Simulation summary

[hybrid DFT (HSE06)] KYIn2I2Cl4 (P1) (remark: doubtful: the cell and its end members may not have kept one structure): ΔE_mix vs. R3 KYIn2Cl6 and R3 KYIn2I6 = 3.433 meV/atom
[DFT (r2SCAN)] KYIn2I3Cl3 (P1) (remark: doubtful: the cell and its end members may not have kept one structure): ΔE_mix vs. R3 KYIn2Cl6 and R3 KYIn2I6 = -5.064 meV/atom